Calculated properties

Within HSE06+D3, brownmillerite Ca₂Fe₂O₅ is found to have an orientation-averaged shear modulus G of 63.6 GPa, an E_iso of 166 GPa, a ν (polycrystalline) of 0.309, a stiffness matrix element C11 of 222 GPa, a stiffness matrix element C12 of 98.4 GPa and a stiffness matrix element C13 of 100 GPa.